Simulation summary

Compound; Space group; Method; Volume [Å³/atom]
BaIn2Ga2; I4/mmm; PBEsol; 25.1
tetragonal NbPd8; I4/mmm; PBEsol; 14.8
TaNb5C3Se6; Cm; r2SCAN+D3(BJ)-ATM; 17.6
orthorhombic B2InV5; Immm; HSE06; 12.7